Simulation summary

According to r²SCAN, 193Ir Mössbauer spectroscopy of NiRh2Ir8 intermetallic (C2/m) has an average Mössbauer isomer shift (IS) referenced to iridium metal of 0.30 mm/s.